{"compound": "AuSc3N2", "space_group": "P63/mmc, #194", "method": "r2SCAN meta-GGA", "average volume per atom [Å3/atom]": 14.3}